Computed values

Within PBEsol on HSE06 geometries, Ir<sub>Si</sub> in 4H-SiC (4H polytype, charge 0, spin 1/2, on the hexagonal site of Si, about Cs symmetry, nucleus: C with 4 Si at 1.87 to 1.88 Å, 4.79 Å from the atom with the most spin) is found to have an isotropic ¹³C hyperfine coupling a of 12.0 MHz, an axial ¹³C hyperfine coupling b (A∥ = a + 2b) of 1.40 MHz and a net spin on the atom (in its Voronoi cell) of 0.015 electrons. One impact of a neutral 25 eV Ar atom on Si(100)-(2×1) with OH- and H-capped dimer ends, the OH ends all on one side of the row (normally incident, aim offset 0.1 Å from the highest Si atom, line passing H (2.0 Å above the top) at 0.97 Å and O (1.5 Å above the top) at 0.73 Å, slab 0 K, depth origin at the host's highest atom, increasing downward, negative above) was studied in r2SCAN molecular dynamics (remark: one trajectory, not a mean), where its distance from the projectile to its nearest atom (at 39.3 fs) equals 2.21 Å, its distance from the projectile to its nearest atom (at 53 fs) equals 2.19 Å, its distance from the projectile to its nearest atom (at 128.1 fs) equals 3.14 Å, its distance from the projectile to its nearest atom (at 209.5 fs) equals 2.96 Å, its distance from the projectile to its nearest atom (at 247.2 fs) equals 2.59 Å and its distance from the projectile to its nearest atom (at 313.6 fs) equals 3.47 Å. Au<sub>i</sub> in luzonite Ga<sub>0.75</sub>Al<sub>0.25</sub>As (space group P-43m) (atomically ordered alloy) was studied in r2SCAN, where its Bader charge of the Au atom (defect charge +1) equals -0.50 e and its Bader charge of the Au atom (defect charge -1) equals -0.37 e. the second transition structure in the reaction where H<sub>3</sub>PO<sub>4</sub> cleaves the Si–N bond of SiF<sub>3</sub>–N(SiH<sub>3</sub>)<sub>2</sub> (a molecular model of silicon nitride) in water (4 further explicit waters, etchant at 1 mol/L, associative path; at this point: H transfer) was studied in ωB97M-V/SMD//B3LYP-D4, where its Si-N Wiberg bond order (bond to the leaving group) equals 0.61, its intrinsic atomic orbital charge on the central Si equals 1.97 e and its intrinsic atomic orbital charge on the leaving N equals -1.21 e. Within r2SCAN ΔSCF on r2SCAN+rVV10 geometries, an N atom (in C11H24HfN3; bonded to 2 C and Hf; accepting an H bond from O) of reacted HfCp(NMe2)3 (turned into C11H24HfN3 (with H from the slab, on Hf and O)) on monoclinic HfO<sub>2</sub>(001) hydroxylated to 7.6 bridged OH groups/nm² (at a coverage of 0.95/nm²) (remark: its lab check passed, but had no case like this; other products may be lower) is found to have a core-level N 1s binding energy (from the vacuum level of the adsorbate-free surface, calibrated to one measured line) of 403.39 eV. (CH<sub>3</sub>)<sub>3</sub>CNH<sub>2</sub>* → (CH<sub>3</sub>)<sub>3</sub>CNH* + H* on Mo(110) precovered with 10.7 O/nm² (slab area 1.12 × 10⁻¹⁴ cm² per cell) was studied in harmonic transition-state theory on RPBE//rev-vdW-DF2 (remark: the layer has a lower arrangement that the search missed; the barrier may be too high, as the path starts above the reactants' lowest state; the layer rearranges into a higher form than its reference, and a lower one may exist; may be too fast, as any rise to the separated fragments isn't counted), where its log10 of the forward rate constant in s⁻¹ (200 °C) equals -2.5, its log10 of the forward rate constant in s⁻¹ (300 °C) equals 0.2 and its log10 of the forward rate constant in s⁻¹ (400 °C) equals 2.1. Within a mean-field microkinetic model on r2SCAN+rVV10//rev-vdW-DF2 (worse than guessing on published processes), thermal ALD of ruthenium films on the Ru(10-11) substrate by sequential exposures to [Ru(acac)3] and N<sub>2</sub>H<sub>4</sub> (doses: 10 Pa for 2 s then 100 Pa for 10 s, with 5 s purges, acac: acetylacetonate) (remark: this model missed its lab check; the precursor already loosens a ligand as it lands; the model has no sink for the precursor's carbon, so any that stays limits growth; self-limited growth) is found to have a net Ru growth per cycle (400 °C) of 1.2 atoms/nm². One impact of a neutral 25 eV Ar atom on adsorbate-free monoclinic ZrO<sub>2</sub>(-111) (normal impact, in-plane distance from the aim point 0.79 Å for O (depth 1.2 Å) and 1.61 Å for Zr (depth 1.2 Å), sample at 0 K, depths referenced to the topmost host atom, negative outward) was studied in r2SCAN molecular dynamics (remark: one trajectory, not a mean), where its gain in potential energy (at 34.8 fs) equals 12.33 eV, its gain in potential energy (at 51.6 fs) equals 13.86 eV, its gain in potential energy (at 115.3 fs) equals 14.68 eV, its gain in potential energy (at 152.6 fs) equals 11.45 eV, its gain in potential energy (at 188.5 fs) equals 9.99 eV and its gain in potential energy (at 225.1 fs) equals 8.71 eV. the reaction RhCl(PF3)2* → RhCl(PF3)* + PF3* on Rh(111) precovered with 11.4 Al per nm² (1.57 nm² cell) was studied in harmonic transition-state theory on r2SCAN+rVV10//rev-vdW-DF2 (remark: the same calculation in rev-vdW-DF2 missed its lab check on clean surfaces' barriers; the surface itself rearranges; counts from the reactant's rearranged layer; the top may be too high, as its layer is in a higher form than the reactant's; the search may have missed a lower arrangement of the layer; the slab's lower magnetic state isn't used; may be too fast, as any rise to the separated fragments isn't counted), where its log10 of the reaction probability per collision from the gas (300 °C) equals 0.0. Within HSE06 on r2SCAN geometries, an In atom (bonded to 5 O; to 6 O without the defect; 2.28 Å from the defect) at an O vacancy with one H 2.8 Å away (charge -1; as H on metal; the missing O was bonded to 3 In; the metals nearest to the vacant site are In at 1.6 Å, In at 1.8 Å, In at 2.3 Å, In at 3.2 Å and Ga at 3.6 Å) in amorphous 3:1:1 indium-gallium-zinc oxide (remark: such values missed their lab check, which had only other elements; a learned potential made the glass; it may ionize in a larger cell; metals trap two of the electrons, and in HSE06 such forms are almost never as stable as charge +1) is found to have a quadrupole coupling C_Q of ¹¹⁵In of -388 MHz. An O atom (neighbours Ga at 1.84 Å (which has 4 O), Zn at 1.99 Å (4 O), In at 2.11 Å (5 O), In at 2.61 Å (4 O); 3.28 Å from the defect) at an O vacancy with one H 2.6 Å away (charge -1; as H on metal; the missing O was bonded to 2 In and 2 Zn; the metals nearest to the vacant site are In at 1.6 Å, In at 2.0 Å, Zn at 2.2 Å, Zn at 2.3 Å and Ga at 3.4 Å) in a-InGaZnO<sub>4</sub> at a low density of 5.24 g/cm³ was studied in LAK on r2SCAN geometries (remark: such values missed their lab check; a learned potential made the glass; metals trap two of the electrons, and in HSE06 such forms are almost never as stable as charge +1), where its quadrupole coupling C_Q of ¹⁷O equals -3.08 MHz and its field-gradient asymmetry η equals 0.63. Within RPBE on rescaled r2SCAN geometries, a freestanding [100]-oriented nanowire, 1.17 nm in diameter, of OsAl (space group Pm-3m) (24 atoms per unit cell, composition Al<sub>12</sub>Os<sub>12</sub>, T = 300 K, transport along the wire axis) (remark: not checked against measurements; functionals differ widely on its moments) is found to have a ballistic conductance (Fermi level shifted by -0.2 eV) of 14.7 G₀, a ballistic conductance (Fermi level shifted by -0.1 eV) of 12.8 G₀, a ballistic conductance (Fermi level shifted by +0.1 eV) of 12.1 G₀ and a ballistic conductance (Fermi level shifted by +0.2 eV) of 11.5 G₀. Within r2SCAN on HSE06 geometries, B on Si's site next to a vacancy of O in HfSiO4 (space group I41/amd) (charge 0, spin 1/2, about Cs symmetry, nucleus: Hf with 7 O at 2.10 to 2.29 Å, 3.61 Å from the atom with the most spin) is found to have a net spin on the atom (in its Voronoi cell) of 0.263 electrons. the reaction Co(EtCp)2* → Co(EtCp)* + (EtCp)* on Si-terminated CoSi2(111) precovered with 16.1 Si per nm² (slab area 1.49 × 10⁻¹⁴ cm² per cell) was studied in optB88-vdW//rev-vdW-DF2 (remark: the same calculation in rev-vdW-DF2 missed its lab check on clean surfaces' barriers; DFT didn't follow the whole path), where its activation barrier from the adsorbed reactant equals 1.75 eV and its energy of the transition state relative to the gas-phase reactant equals -0.10 eV. An In atom (bonded to 5 O; to 6 O without the defect; 2.58 Å from the defect) at an O vacancy holding one H (charge +1; as H on metal; the missing O was bonded to 3 In and 1 Ga; nearest metals In at 2.0 Å, In at 2.4 Å, Ga at 2.5 Å, In at 2.6 Å and In at 2.8 Å) in a-InGaO (In:Ga = 3:1) was studied in LAK on r2SCAN geometries (remark: such values missed their lab check, which had only other elements; a learned potential made the glass; includes a lasting rearrangement of the glass; the sign means little, as η is near 1), where its quadrupole coupling C_Q of ¹¹⁵In equals -254 MHz. An O atom (neighbours Ga at 2.01 Å (which has 5 O), In at 2.04 Å (5 O), Ga at 2.08 Å (5 O), Ga at 2.18 Å (5 O)) in amorphous 2:3:1 indium-gallium-zinc oxide (pristine, quenched model 1, 1 eV broadening, energies calibrated against the measured ZnO peak) was studied in LAK with a full core hole on r2SCAN geometries (remark: not checked against measurements; a learned potential made the glass), where its peak cross-section of the O K-edge absorption (1st of 4 peaks) equals 1.22 Mb, its peak cross-section of the O K-edge absorption (2nd of 4 peaks) equals 0.64 Mb, its peak cross-section of the O K-edge absorption (3rd of 4 peaks) equals 0.60 Mb and its peak cross-section of the O K-edge absorption (4th of 4 peaks) equals 0.56 Mb. Within PBE0-D3(BJ)/SMD//B3LYP-D4, neutral Si–Ge bond hydrolysis in Si(GeH<sub>3</sub>)(OH)<sub>2</sub>–GeH<sub>3</sub> (SiGe cluster model) in water (microsolvated by 4 additional waters, in pure water, associative channel) (remark: this method missed its lab check; ωB97M-V's barriers for Ge and SiGe are far above those from measured etch rates) is found to have a Gibbs energy barrier at 25 °C (largest rise from the reactants or any minimum reached first) of 67.1 kJ/mol and a log10 of the Eyring rate per bond in s⁻¹ (25 °C, in pure water) of 1.0. Within r2SCAN ΔSCF on r2SCAN+rVV10 geometries, a surface O atom (bonded to 3 Zn, and to Ti of the adsorbate; level with the adsorbate-free surface's top heavy atom; one of 2 alike) beside the adsorbed product of the step Ti(OiPr)4 → Ti(OiPr)3* + OiPr* on pristine wurtzite ZnO(10-10) (at a coverage of 0.75/nm²) (remark: its lab check passed, but had no case like this; the product may have lower forms) is found to have a core-level O 1s binding energy (from the vacuum level of the adsorbate-free surface, calibrated to one measured line) of 535.57 eV, a core-level O 1s binding-energy shift (relative to the substrate's own line) of 0.10 eV, an initial-state part of the O 1s shift (relative to the substrate's own line) of 0.24 eV and a final-state (screening) part of the O 1s shift (relative to the substrate's own line) of -0.14 eV. Within binary-encounter-Bethe (BEB) theory on G0W0 levels//ωB97X-D3(BJ), gaseous Ti(SiMe3)Cl3 (name: trichloro(trimethylsilyl)titanium) (remark: not checked against measurements) is found to have a peak total electron-impact ionization cross section of 27.0 Å² and an electron energy at the peak of the ionization cross section of 69 eV. Pb<sub>In</sub> in cubic InAs (space group F-43m) (1E20 defects/cc, defect charge +1, free-carrier scattering off) was studied in HSE06 (partly with r2SCAN force constants) + T-matrix and Boltzmann transport (remark: the same calculation in r2SCAN missed its lab check on dopants that give free carriers; the defect's scattering is probably a little low), where its lattice thermal conductivity at 300 K (free paths limited by boundaries to 20 nm) equals 3.01 W/(m K), its lattice thermal conductivity at 300 K (free paths limited by boundaries to 100 nm) equals 6.31 W/(m K) and its lattice thermal conductivity at 300 K (free paths limited by boundaries to 1000 nm) equals 12.3 W/(m K). Within r2SCAN ΔSCF on HSE06 geometries, a Zr atom (bonded to 6 O at 2.01 to 2.24 Å; 2.4 Å from the defect's centre; 1.5 Å into the orthorhombic Hf0.5Zr0.5O2 from the interface) at an O vacancy (charge +2; at the interface) in a stack of orthorhombic Hf0.5Zr0.5O2(100) on amorphous Al2O3 (remark: atoms' shifts narrowly missed their lab check; one small model of the interface; the alloy is an ordered stand-in) is found to have a core-level Zr 3d binding-energy shift (relative to the mean line inside the orthorhombic Hf0.5Zr0.5O2 without the defect) of 0.25 eV. gaseous Pt(CO)2(CNMe) (name: dicarbonyl(methyl isocyanide)platinum) was studied in G0W0@ωB97X-D3(BJ)//ωB97X-D3(BJ) (remark: not checked against measurements), where its binding energy of occupied level 13 (counted from the highest, with levels of like energy grouped) equals 18.9 eV, its binding energy of occupied level 14 (counted from the highest, with levels of like energy grouped) equals 25.4 eV, its binding energy of occupied level 15 (counted from the highest, with levels of like energy grouped) equals 30.3 eV and its binding energy of occupied level 16 (counted from the highest, with levels of like energy grouped) equals 34.3 eV. Within RPBE on r2SCAN geometries, Ga<sub>i</sub> in Nb<sub>4</sub>N<sub>3</sub> (space group I4/mmm) (remark: not checked against measurements) is found to have a solution energy (against bulk Ga) of 3.80 eV. the second intermediate in the aqueous cleavage of the Si-Si bond of Si(SiH<sub>3</sub>)<sub>2</sub>(OH)-SiH<sub>3</sub> (a cluster model of silicon) by OH⁻ (6 further explicit waters, etchant at 1 mol/L, associative path; at this point: with the bond broken and a new group on the center) was studied in B3LYP-D4/C-PCM, where its Si-Si distance (bond to the leaving group) equals 4.070 Å.